Calculated properties

We ran PET-MAD-S 1.6 (machine-learned potential) on bcc chromium metal (-0.5% biaxial strain in the (001) plane) and found that its strain-induced change in total energy is 0.731 meV atom⁻¹ and its average in-plane stress (tensile positive) is -2.115 GPa.